| compound | case | functional | remark | result |
|---|---|---|---|---|
| wurtzite GaN with 50% Sc on the cation sublattice | (0001) film, +3% epitaxial strain, one Ga24Sc24N48 SQS supercell, single-domain state | PBEsol | not checked against measurements | elastic constant C11 243 GPa; elastic constant C12 141 GPa; elastic constant C13 119 GPa; elastic constant C33 114 GPa; elastic constant C44 99 GPa |
| Pca2₁ Hf0.5Zr0.5O2 with 12.5% Ce on the cation sites | coherently strained (111) film, +2% biaxial, disorder represented by one Hf14Zr14Ce4O64 quasirandom cell, single ferroelectric domain, 1-axis long, 3-axis parallel to the fluorite-referenced polarization | LDA | not checked against measurements | elastic constant C11 332 GPa; elastic constant C22 378 GPa; elastic constant C33 373 GPa; elastic constant C23 131 GPa; elastic constant C13 111 GPa; elastic constant C12 132 GPa |
| wurtzite AlN co-doped with Mg (16.7% of cation sites) and Hf (16.7% of cation sites) | (0001) film, +3% epitaxial strain, one Al32Mg8Hf8N48 SQS supercell, single-domain state | LDA | not checked against measurements | elastic constant C11 283 GPa; elastic constant C12 129 GPa; elastic constant C13 130 GPa; elastic constant C33 133 GPa; elastic constant C44 118 GPa |
| wurtzite AlN co-doped with Zn (8.33% of cation sites) and Hf (8.33% of cation sites) | (0001) film, -2% epitaxial strain, one Al40Zn4Hf4N48 SQS supercell, single-domain state | PBEsol | not checked against measurements | elastic constant C11 365 GPa; elastic constant C12 163 GPa; elastic constant C13 121 GPa; elastic constant C33 348 GPa; elastic constant C44 87 GPa |
| polar orthorhombic (Pca21) ZrO2 | monodomain (111) film at a biaxial strain of -1%, Voigt axes set with 1 on the long axis and 3 on the polarization vector counted from the fluorite structure | r²SCAN | not checked against measurements | elastic constant C11 387 GPa; elastic constant C22 395 GPa; elastic constant C33 383 GPa; elastic constant C23 131 GPa; elastic constant C13 116 GPa; elastic constant C12 154 GPa |
| Pca21-phase HfO2 doped with 6.25% La and 6.25% Gd (cation-site basis) and containing 3.12% compensating O vacancies (O-site basis) | 0 GPa, Hf28La2Gd2O62 quasirandom supercell, single configuration, single domain, 1-axis on the long axis, 3-axis on the polarization vector as defined from cubic fluorite | r2SCAN+rVV10 | not checked against measurements | elastic constant C11 357 GPa; elastic constant C22 384 GPa; elastic constant C33 387 GPa; elastic constant C23 138 GPa; elastic constant C13 121 GPa; elastic constant C12 150 GPa |
| Pca2₁ HfO2 with 12.5% Al on cation sites, compensated by vacancies on 3.12% of O sites | coherently strained (111) film, 0% biaxial, disorder represented by one Hf28Al4O62 quasirandom cell, single ferroelectric domain, 1-axis long, 3-axis parallel to the fluorite-referenced polarization | r2SCAN+rVV10 | not checked against measurements; a more distorted form of the stress-free polar phase is lower | elastic constant C11 269 GPa; elastic constant C22 368 GPa; elastic constant C33 350 GPa; elastic constant C23 117 GPa; elastic constant C13 63 GPa; elastic constant C12 107 GPa |
| wurtzite Al0.75Sc0.25N with Y on 8.33% of the cation sites | (0001) film at +2% biaxial strain, one quasi-random Al32Sc12Y4N48 cell, single domain | r2SCAN+rVV10 | not checked against measurements | elastic constant C11 276 GPa; elastic constant C12 134 GPa; elastic constant C13 125 GPa; elastic constant C33 188 GPa; elastic constant C44 109 GPa |